Lu$_2$B$_4$O$_9$ (space group P-1); r2SCAN+rVV10; shear modulus 95 GPa; Young's modulus 241 GPa
NbCuTe$_2$ (space group P2$_1$/m); r2SCAN+rVV10; density 7.67 g/cm³; energy above competing phases 4 meV/atom; cohesive energy 4.38 eV/atom; states at Fermi level 0.33 per eV per atom